First-principles data

## KNaTaNbO₆ (No. 25)
r2SCAN results
remark: doubtful: it includes the strain energy of another functional's geometry
formation energy referenced to the P4mm phases of K₂TaNbO₆ and Na₂TaNbO₆: 2.015 meV/atom